We ran r2SCAN+rVV10 shifted to the HSE06 gap on Bi2TeS2 [R-3m] and found that its static index of refraction (electronic only) is 4.01, its high-frequency dielectric constant ε∞ is 16.1, its index of refraction n for 589 nm light is 6.27, its optical birefringence (λ → ∞) is 0.253, its birefringence Δn at 589 nm is 1.272 and its optical absorption edge at 1 μm⁻¹ (direct transitions only) is 1.83 eV.